Calculated properties

* Mg14ZnSi (Amm2): r2SCAN meta-GGA average Bader volume per Mg atom 13.9 Å3, average Bader volume per Zn atom 43.7 Å3, average Bader volume per Si atom 46.1 Å3
* Co5Ga4Nb (#123): r2SCAN meta-GGA average Bader volume per Nb atom 13.8 Å3, average Bader volume per Co atom 12.4 Å3, average Bader volume per Ga atom 11.7 Å3
* AlNSc3 (#65): r2SCAN meta-GGA average Bader volume per Sc atom 12.7 Å3, average Bader volume per Al atom 33.9 Å3, average Bader volume per N atom 14.4 Å3
* CdHg2Se2Te (#36): r2SCAN+rVV10 average Bader volume per Hg atom 28.0 Å3, average Bader volume per Cd atom 23.2 Å3, average Bader volume per Te atom 41.1 Å3, average Bader volume per Se atom 32.0 Å3
* Ca5LaTe6 (C2/m): r2SCAN+rVV10 average Bader volume per Ca atom 14.8 Å3, average Bader volume per La atom 24.0 Å3, average Bader volume per Te atom 47.9 Å3
* MgRhZn2 (#139): r2SCAN meta-GGA average Bader volume per Mg atom 5.2 Å3, average Bader volume per Rh atom 21.9 Å3, average Bader volume per Zn atom 15.0 Å3
* AlFeO5Sr2 (#36): r2SCAN+U average Bader volume per Sr atom 15.6 Å3, average Bader volume per Fe atom 8.3 Å3, average Bader volume per Al atom 3.6 Å3, average Bader volume per O atom 14.7 Å3
* PbCu6O2(SeO3)2Cl5 (C2/m): r2SCAN+U+rVV10 average Bader volume per Pb atom 24.1 Å3, average Bader volume per Cu atom 11.9 Å3, average Bader volume per Se atom 15.6 Å3, average Bader volume per Cl atom 28.5 Å3, average Bader volume per O atom 12.8 Å3
* Ir5V3 (#38): r2SCAN meta-GGA average Bader volume per V atom 8.9 Å3, average Bader volume per Ir atom 16.7 Å3
* GaLa2P (#63): r2SCAN+rVV10 average Bader volume per La atom 24.8 Å3, average Bader volume per Ga atom 29.7 Å3, average Bader volume per P atom 33.8 Å3
* PaHICl (R3m): r2SCAN+rVV10 average Bader volume per Pa atom 20.7 Å3, average Bader volume per H atom 6.9 Å3, average Bader volume per I atom 39.0 Å3, average Bader volume per Cl atom 29.4 Å3
* Cu2O5Sc2 (#33): r2SCAN meta-GGA average Bader volume per Cu atom 10.3 Å3, average Bader volume per Sc atom 8.5 Å3, average Bader volume per O atom 12.7 Å3
* Y3MgPd8 (R3m): r2SCAN meta-GGA average Bader volume per Y atom 15.6 Å3, average Bader volume per Mg atom 7.5 Å3, average Bader volume per Pd atom 20.6 Å3
* CeCu3Rb2Te5 (#12): r2SCAN+rVV10 average Bader volume per Rb atom 27.9 Å3, average Bader volume per Ce atom 21.7 Å3, average Bader volume per Cu atom 15.2 Å3, average Bader volume per Te atom 41.1 Å3
* MgNdSn (#139): r2SCAN meta-GGA average Bader volume per Nd atom 24.1 Å3, average Bader volume per Mg atom 11.9 Å3, average Bader volume per Sn atom 46.2 Å3
* IrCu3 (P4/nmm): r2SCAN meta-GGA average Bader volume per Ir atom 14.9 Å3, average Bader volume per Cu atom 11.4 Å3